Calculated properties

SnPO3F (P2_1/c, monoclinic), 300 K | r²SCAN+rVV10 | heat-carrier mean free path (median) 11 nm | median group velocity of heat-carrying phonons 1.8 km s⁻¹ | thermal-conductivity-weighted median phonon lifetime 5.9 ps
Ca2GeO4 (Fddd, orthorhombic), 600 K | r2SCAN | heat-carrier mean free path (median) 14 nm | median group velocity of heat-carrying phonons 3.3 km s⁻¹ | thermal-conductivity-weighted median phonon lifetime 3.7 ps